Calculated properties

clean Cu(111) surface, H2O adsorbed on a full inhibitor layer of (dimethylamino)dimethyl(octyl)silane (bound by SiMe2(nOct)(NMe2) → SiC12H28N* + ½ H2; 1.3 per nm²), 1.48 nm² cell
functional: r2SCAN+rVV10
closest approach of the molecule's H to any surface Cu atom: 2.73 angstrom
net Bader charge on the adsorbed molecule: -0.05 e